Computed values

| Compound | System | Functional | Remark | Energy required to break the bond at T = 0 K [eV] |
|---|---|---|---|---|
| the gas-phase dissociation GeH2FCl → GeH2F + Cl | - | r2SCAN-D4//ωB97X-D3(BJ) | not checked against measurements | 4.15 |
| splitting of a free MoO2 molecule into neutral MoO and O fragments | - | B2GP-PLYP-D3(BJ)//ωB97X-D3(BJ) | not checked against measurements | 6.65 |
| gas-phase dissociation Cu(CNMe) → Cu + CNMe | CNMe: methyl isocyanide | B2GP-PLYP-D3(BJ)//ωB97X-D3(BJ) | not checked against measurements | 0.78 |
| the gas-phase dissociation dmap → (CH3)2NCH2CHO + CH3 | parent molecule: 1-dimethylamino-2-propoxyl radical | PBE0-D3(BJ)//ωB97X-D3(BJ) | not checked against measurements | 0.64 |
| the gas-phase dissociation SiH2(OEt) → SiH2 + OEt | - | ωB97M-V//ωB97X-D3(BJ) | not checked against measurements; a structure keeps a stray imaginary mode | 3.54 |
| the gas-phase dissociation SiF3(NHMe) → SiF3 + NHMe | - | B2GP-PLYP-D3(BJ)//ωB97X-D3(BJ) | not checked against measurements | 4.76 |
| splitting of a free VF3 molecule into neutral VF2 and F fragments | - | CCSD(T)//ωB97X-D3(BJ) | not checked against measurements | 5.23 |
| splitting of a free TeO(OH)2 molecule into neutral Te(OH)2 and O fragments | - | PBE0-D3(BJ)//ωB97X-D3(BJ) | not checked against measurements | 4.05 |
| splitting of a free ReO2Cl molecule into neutral ReOCl and O fragments | - | PBE0-D3(BJ)//ωB97X-D3(BJ) | not checked against measurements | 6.62 |
| the gas-phase dissociation ZrH2 → ZrH + H | - | ωB97M-V//ωB97X-D3(BJ) | not checked against measurements; a ground state's spin is unsure | 3.05 |
| the gas-phase dissociation TeEtF → TeEt + F | - | ωB97M-V//ωB97X-D3(BJ) | not checked against measurements | 3.56 |
| gas-phase dissociation PMe2(NHtBu) → PMe(NHtBu) + CH3 | - | ωB97M-V//ωB97X-D3(BJ) | not checked against measurements | 2.98 |